Calculated properties

optB88-vdW predicts that the (010) surface of NiCu5 (Cmmm) (10.6 Å film) (remark: doubtful: it includes the strain energy of another functional's geometry) has a surface energy of 1.87 J/m².